Simulation summary

We ran optB88-vdW//r²SCAN+rVV10 on MoCl5 adsorbed on a full inhibitor layer of thiophene (bound by thiophene → C4H3S* + ½ H2; 3.9 per nm²), less one molecule per cell, on TiN (100), bare (1.78 nm² periodic slab model) (remark: not checked against measurements; its electronic state is in doubt) and found that its adsorption energy of the intact molecule, negative when bound is -3.58 eV.
We ran RPBE-D3//r²SCAN+rVV10 on NH3 adsorbed on GaN(0001), Cl-terminated at θ = 3/4 with respect to top Ga (coverage 0.95 per nm², reacted: its N on 1 Ga, Cl came loose from the slab, and in the surface 4 Ga-Cl bonds opened and 1 Ga-Cl bond formed) (remark: not checked against measurements; the slab has an unscreened polarization field; other products may be lower) and found that its energy change on reactive adsorption of the gas-phase molecule (negative if exothermic) is -1.32 eV.
When an In atom (neighbours O at 2.03, 2.07, 2.11 and 2.17 Å; nearest metal Ga at 3.24 Å; 4.17 Å from the defect) at an O vacancy (charge +1; the missing O was bonded to 1 In, 2 Ga and 1 Zn; nearest metals In at 2.0 Å, Ga at 2.0 Å, Zn at 2.5 Å, Ga at 2.5 Å and Ga at 3.5 Å) in amorphous multicomponent oxide with In, Ga and Zn cations in a mole ratio of 3:2:1 is calculated with HSE06 on r²SCAN geometries (remark: a learned potential made the glass; this form is never the stable one in HSE06), the s-like net spin within the atom's PAW radius is -0.001 electrons, the α minus β p-electron population in the atom's PAW sphere is -0.002 electrons and the d contribution to the atomic spin moment inside the PAW sphere is 0.000 electrons.
When H interstitial at the interstitial-type Frank partial dislocation in cubic Si (space group Fd-3m) (Burgers vector 1/3⟨111⟩, line along ⟨110⟩, fault plane (111), core structure: 5/7 ring, with every atom fourfold, one defect per 15.4 Å of line) is calculated with HSE06 on r²SCAN geometries (remark: the same calculation in r2SCAN missed its lab check), the defect–dislocation binding energy at midgap E_F, q = 0 at the core and q = +1 in the bulk, positive for attraction is 0.71 eV and the defect–dislocation binding energy for q = +1, positive for attraction is 0.68 eV.
We ran r²SCAN+rVV10 on polar orthorhombic (Pca21) Hf0.5Zr0.5O2 with Sc on 6.25% of the cation sites and compensating vacancies on 1.56% of the O sites ((001) film at 0% biaxial strain, one quasi-random Hf15Zr15Sc2O63 cell, uniform polarization reversal with oxygen crossing the cation planes, through Pbcm) (remark: this method missed its lab check; real films switch at far lower fields) and found that its E_c (intrinsic, max. path slope, forward) is 17.1 MV/cm and its theoretical intrinsic coercivity from the steepest slope of the polarization-reversal path, backward is 16.7 MV/cm.
When gaseous Al(EtCp)Me2 (name: (ethylcyclopentadienyl)dimethylaluminium) is calculated with ωB97X-D3(BJ), the ZPVE is 5.799 eV.
We ran ωB97M-V/SMD//B3LYP-D4 on the aqueous cleavage of the Si-Si bond of SiH-Si at a corner of a ten-atom cage cut from silicon and capped with H, as on a (111) face (a cluster model of silicon) by HF (with 3 extra explicit water molecules and 1 M etchant, via an associative route) (remark: this method missed its lab check; a structure keeps a stray imaginary mode) and found that its ΔG_IM relative to the sum of the isolated reactants (adduct intermediate, T = 25 °C) is 83.4 kJ/mol.
When a +2 charged peroxide defect (self-trapped holes) in amorphous indium gallium zinc oxide (In:Ga:Zn = 10:1:1) is calculated with DD-PBE0 (remark: a learned potential made the glass; not checked against measurements, and a related check on crystals missed), the site-to-site standard deviation of the +2/0 thermodynamic transition level (sites at the valence band edge) is 0.13 eV and the standard deviation of the (+2/0) charge transition level above the VBM, across sites at the top of the valence band is 0.09 eV.
We ran rev-vdW-DF2//r²SCAN+rVV10 on the reaction O-[C3H9Si]* + HfCl4 → O-HfCl3* + [C3H9Si]Cl at a full inhibitor layer of (dimethylamino)trimethylsilane (bound by SiMe3(NMe2) + H* → SiC3H9* + C2H7N; 2.8 per nm²), less one molecule per cell, on Cu2O(100) with 5.6 bridging OH per nm² (a model of copper's native oxide) (1.43 nm² cell) (remark: not checked against measurements) and found that its transition-state energy relative to the separated reactants is 0.80 eV, its activation barrier from the adsorbed state is 2.12 eV, its adsorbed-product state energy with respect to the isolated reactants is -0.06 eV and its energy of the separated products relative to the separated reactants is 0.07 eV.
When a Si atom (in ClHSi; bonded to H and Cl, and to 2 N of the surface) of the adsorbed product of the step N-H* + N-SiHCl2* → (N)2SiHCl* + HCl (earlier: SiHCl3 binds at N-H and loses Cl as HCl) on β-Si3N4 (0001) facet functionalized with NH2 at 6.0/nm² and NH at 6.0/nm² (adsorbed at a surface density of 0.67 × 10¹⁴ per cm²) is calculated with HSE06 ΔSCF on r²SCAN+rVV10 geometries (remark: not checked against measurements; the product may have lower forms), the Si 2p3/2 XPS peak shift on the binding-energy scale (zero at Si bonded to H and 3 Cl in gas-phase SiHCl3) is -4.10 eV.
When the gas-phase reaction CH3NC(CH3)NCH2 → CH3NCCH2 + CH2NH is calculated with r²SCAN-D4//PBE0-D3(BJ) (remark: not checked against measurements), the reaction enthalpy at 298 K is 126.8 kJ/mol.
When the complexation reaction [SiF(OH)3] + HF → [SiF2(OH)2(H2O)] in water is calculated with PBE0-D3(BJ)/SMD//B3LYP-D4 with 12 explicit outer waters (remark: not checked against measurements, and ωB97M-V/SMD's mean absolute error on binding constants is 1.8 log units), the decadic logarithm of K_eq at 25 °C is -1.8.